Simulation summary

## Si(110) surface with all other sites capped by H, band of the bend of SiH bonded to three Si (4 modes per cell) at the reacting site before the step SiH2Cl2(g) → SiHCl2* + H* (at two bonded surface atoms (bare Si and bare Si)), 1.3 nm² cell
rev-vdW-DF2 results
harmonic wavenumber (intensity-weighted mean): 610 cm-1

## quartz (silicon dioxide) (space group #154), H-O pair (Hᵢ–Oᵢ), charge 0, C1 symmetry, local vibrational mode: the highest of 2, mainly a stretch of O-H
HSE06 at r²SCAN's lattice results
harmonic wavenumber: 3575 cm-1

## adsorbate-free monoclinic HfO₂(1̄11), band of the rock of CH3 bonded to Si (mixed with the antisymmetric Si-C stretch of CH3 bonded to Si; the 2nd highest in wavenumber of 3 such; 2 modes per cell) at the reacting site after the step SiMe3(NMe2) → SiMe3* + NMe2*, 1.3 nm² cell
r²SCAN+rVV10 results
remark: such values missed their lab check in r2SCAN+rVV10; the product may have lower forms
harmonic wavenumber (intensity-weighted mean): 753 cm-1
harmonic wavenumber with D in place of H: 615 cm-1

## β-Si₃N₄(0001) with surface densities of 6.0 nm⁻² for NH₂ and 6.0 nm⁻² for NH, band of the antisymmetric C-H stretch of CH3 bonded to N (2 modes per cell) at the reacting site after the step N-H* + SiMe2(NMe2)2 → N-SiMe2(NMe2)* + HNMe2, 1.5 nm² cell
rev-vdW-DF2 results
remark: such values missed their lab check in r2SCAN+rVV10; the product may have lower forms
harmonic wavenumber (intensity-weighted mean): 3019 cm-1

## ZnO (zinc(II) oxide), N-vacancy pair (N_O–V_O), charge -1, Cs symmetry, local vibrational mode: the 2nd highest of 3, mainly a stretch of Zn-N
PBEsol at r²SCAN's lattice results
remark: its lab check passed, but had no case like this
harmonic wavenumber: 619 cm-1